compound & symmetry & case & method & remark & surface energy per unit area [J/m²] & expt. \\
\hline
(100) Y2SiS surface & No. 141 & 11.2 Å thick layer & r²SCAN & - & 0.80 & - \\
Sc2IrPt intermetallic & No. 123 & (110) surface, 4.5 Å thick layer & HISS & doubtful: it includes the strain energy of another functional's geometry & 1.63 & - \\
Y2Pt2In3 intermetallic & No. 12 & (100) surface, 9.5 Å thick layer & PBEsol & - & 1.24 & - \\
SrZnO2 & Pnma & (100) surface, 11.6 Å film & PET-MAD-S 1.6 (machine-learned potential) & doubtful: the cells may differ in a second way, such as a distortion that only some of them made, so their differences needn't come from the stated change & 1.34 & - \\
NbMo6 & R-3 & (10-10) surface, 10.2 Å film & HSE06 & doubtful: it includes the strain energy of another functional's geometry & 3.32 & - \\
Mg5In & Amm2 & (100) surface, 8.1 Å film & r2SCAN+SOC & doubtful: it includes the strain energy of another functional's geometry & 0.73 & - \\
LaIrNi2 & R3m & (11-20) surface, 6.3 Å film & LDA & doubtful: it includes the strain energy of another functional's geometry & 1.89 & - \\
CsMo3S3 (cesium molybdenum sulfide) & No. 176 & (0001) surface, 11.0 Å thick layer & r2SCAN+rVV10 & - & 1.09 & - \\
BaGa2Si2 & Cmcm & (100) surface, 6.4 Å film & HSE06 & doubtful: it includes the strain energy of another functional's geometry & 0.79 & - \\
BaZnIn4 intermetallic & No. 63 & (110) surface, 9.0 Å thick layer & LDA & doubtful: it includes the strain energy of another functional's geometry & 0.79 & - \\
LaAgSeTe & R-3m & (11-20) surface, 4.7 Å film & HISS & doubtful: it includes the strain energy of another functional's geometry & 0.37 & - \\
HfTi2Se (hafnium titanium selenide) & No. 63 & (110) surface, 9.9 Å thick layer & rev-vdW-DF2 & doubtful: it includes the strain energy of another functional's geometry & 2.13 & - \\
Hf2VC3 (hafnium vanadium carbide) & No. 164 & (10-10) surface, 8.2 Å thick layer & LDA & doubtful: it includes the strain energy of another functional's geometry & 3.21 & - \\
LuCuAs2 & P4/nmm & (100) surface, 5.7 Å film & PBEsol & - & 1.42 & - \\
Sc3PtZn3Si2 (scandium platinum zinc silicide) & No. 189 & (10-10) surface, 22.5 Å thick layer & LDA & doubtful: it includes the strain energy of another functional's geometry & 1.94 & - \\
TiCrN (titanium chromium nitride) & No. 129 & (100) surface, 7.3 Å thick layer & PBEsol & doubtful & 3.29 & - \\
potassium tetrafluoronickelate(II) & No. 139 & (001) surface, 19.4 Å thick layer & PBEsol & not the ground state & 0.19 & - \\
RhPt2Ni2Al5 & P4/mmm & (110) surface, 8.3 Å film & r2SCAN+rVV10 & - & 1.76 & - \\
(110) half-Heusler BiAuCa surface & - & 9.7 Å thick layer & HSE06 & doubtful: it includes the strain energy of another functional's geometry & 0.65 & - \\
ZrTi2Nb2N5 (zirconium titanium niobium nitride) & No. 107 & (110) surface, 8.7 Å thick layer & optB88-vdW & doubtful: it includes the strain energy of another functional's geometry & 1.46 & - \\
(10-11) cobalt surface & No. 191 & 9.8 Å thick layer & PBEsol & - & 2.67 & Co (Fm-3m): mean surface energy = 2.282 J/m² (high temperature, near melting point) \\
KLiS (potassium lithium sulfide) & No. 194 & (11-20) surface, 8.3 Å thick layer & PET-OMat-S (machine-learned potential) & - & 0.45 & - \\
InGeI3 & Cmcm & (110) surface, 12.4 Å film & MACE-MPA-0 (machine-learned potential) & - & 0.08 & - \\
CdHgS2 (cadmium mercury sulfide) & No. 156 & (11-20) surface, 6.2 Å thick layer & PBEsol & - & 0.32 & - \\
(100) Rh2TbB2C surface & No. 139 & 5.6 Å thick layer & PBEsol & - & 2.22 & - \\
NbCuAl intermetallic & No. 107 & (110) surface, 12.2 Å thick layer & PBEsol & - & 2.03 & - \\
Nb2Ru intermetallic & No. 164 & (10-10) surface, 7.8 Å thick layer & LDA & doubtful: it includes the strain energy of another functional's geometry & 2.92 & - \\
Mn3Ni intermetallic & No. 139 & (100) surface, 5.2 Å thick layer & MEAM (force field) & - & 1.73 & - \\
Au3Cu2Zn3 intermetallic & No. 189 & (10-10) surface, 6.0 Å thick layer & r²SCAN & - & 1.09 & - \\
Mg4La2AuAg intermetallic & No. 38 & (110) surface, 6.0 Å thick layer & PBEsol & - & 1.15 & - \\
Ni3AgSn3 intermetallic & No. 8 & (010) surface, 6.1 Å thick layer & HSE06 & doubtful: it includes the strain energy of another functional's geometry & 1.00 & - \\
SrCuZn3 intermetallic & No. 63 & (100) surface, 6.0 Å thick layer & PET-OMat-S (machine-learned potential) & - & 0.65 & - \\